DFT results

Mg substituting for Al at the (211) twin boundary of θ-CuAl2 (1.36 solute atoms per nm²) was studied in DFT (r2SCAN) (remark: not checked against measurements; may include another fault beside the boundary), where its segregation energy from the same sort of site in bulk CuAl2 (negative if bound) (most stable site) equals -0.30 eV.